First-principles data

Formula, Symmetry, Case, Functional, Highest single-atom vibrational wavenumber with all other atoms frozen [cm⁻¹], Einstein-oscillator wavenumber ν̃_E for one atom vibrating along its second-stiffest axis in an otherwise rigid lattice [cm⁻¹], Single-atom vibrational frequency in the softest direction with all other atoms frozen [cm⁻¹]
ordered Hf0.5Zr0.5O2, "Pc, #7", "complex of a substitutional gallium impurity at the hafnium site and a substitutional carbon impurity at the oxygen site, polar orthorhombic phase, Hf and Zr in alternate (001) planes, charge +1, at a 4-fold site of O, C1 symmetry, atom: the defect's C, with 2 O, 1 Ga and 2 Zr as neighbours", DFT (r2SCAN), 836, 685, 589
zinc-blende InP, F-43m, "N on P's site next to interstitial H, charge 0, C3v symmetry, atom: the defect's H, with 1 N as neighbours", DFT (r2SCAN), 2952, 861, 861